AuPt (11-20) surface in P-6m2, slab thickness = 8.3 Å by PBEsol -> E_vac − EF 5.27 eV
Rh5Ir, film, in (100) orientation,, ≈13-Å-thick layer, film plane {111} in the underlying cubic frame, outermost Rh exchanged for Pt by LDA -> E_vac − EF 5.92 eV
Ca2Sr2SiGe (100) surface in Pmn21, slab thickness = 4.9 Å by PBE -> E_vac − EF 1.91 eV
SrPd2Ge2 in I4/mmm, (100) surface, 8.7 Å film by r²SCAN -> E_vac − EF 3.85 eV